Computed values

A neutral Pt-on-Ni antisite in Pt2NiCu5 (space group Pbam) (32-atom cell) was studied in DFT-r2SCAN, where its mean outward shift of the defect site's first shell of neighbours equals 0.047 Å and its largest shift of a host atom equals 0.099 Å.
A neutral V_Se center (site 4 of 6) in ordered HfSe1.5Te0.5 (space group P3m1) (36-atom supercell) was studied in r2SCAN+D3(BJ), where its mean outward shift of the defect site's first shell of neighbours equals 0.300 Å and its largest shift of a host atom equals 0.309 Å.